{"compound": "am-InGaZnO4", "system": "O atom (of a hydroxyl; neighbours Ga at 2.11 Å (which has 5 O), Zn at 2.11 Å (6 O), In at 2.19 Å (5 O); H at 0.969 Å; 0.97 Å from the defect) at interstitial H (charge +1; as a hydroxyl; nearest metals Ga at 2.6 Å, In at 2.6 Å, Zn at 2.6 Å, Zn at 2.9 Å and Ga at 3.2 Å)", "method": "DFT-r2SCAN", "remark": "not checked against measurements; a learned potential made the glass; includes a lasting rearrangement of the glass; without the cell's charged background, about 0.2 eV higher per unit of positive charge; with the core hole its sign may differ", "initial-state O 1s binding-energy shift (relative to its element's mean in the defect-free film) [eV]": 0.80, "initial-state O 1s binding-energy shift (relative to the same atom without the defect) [eV]": 0.43}
{"compound": "GaAs", "space_group": "#216", "system": "Be substituting for Ga at the (110) antiphase boundary, laterally shifted from the ideal geometry, q = -1, referenced to the corresponding bulk site", "method": "HSE06 on r2SCAN geometries (VASP)", "remark": "not checked against measurements", "site energy (0.9 Å from the fault's middle, beside 1 Ga and 3 As) [eV]": 0.277, "site energy (3.0 Å from the fault's middle, beside 4 As) [eV]": 0.008, "site energy (5.0 Å from the fault's middle, beside 4 As) [eV]": -0.006}